Calculated properties

monoclinic HfO2 (P21/c), Mg on Hf's site next to Sn on Hf's site, charge -1, spin 1/2, about C1 symmetry, nucleus: O with 1 Hf at 2.17 Å, 1 Mg at 2.17 Å and 1 Sn at 2.21 Å, with the most spin / DFT-HSE06 (remark: this charge is never the stable one) / isotropic ¹⁷O hyperfine coupling a: -44.1 MHz / axial ¹⁷O hyperfine coupling b (A∥ = a + 2b): -128 MHz / quadrupole coupling eQVzz/h of ¹⁷O: -14.7 MHz / field-gradient asymmetry η: 0.07 / net spin on the atom (in its Voronoi cell): 0.875 electrons / net s spin on the atom (in its PAW sphere): 0.012 electrons
(101) surface of α-cristobalite SiO2 with 4.9 Q³ silanols per nm², reaction O-Zr(NMe2)3* + N2H4 → O-Zr(NMe2)2(NHNH2)* + HNMe2 (co-reactant's ligand exchange; following O-H* + Zr(NMe2)4 → O-Zr(NMe2)3* + HNMe2; the grafted Zr is bonded to one O and one OH of the surface), 1.63 nm² cell / HSE06-D3(BJ)//r²SCAN+rVV10 (remark: r2SCAN+rVV10 missed its lab check on barriers; a barrierless path may exist; the starting surface has a lower form) / activation barrier (from the adsorbed state): 0.73 eV / transition-state energy (relative to the separated reactants): -0.10 eV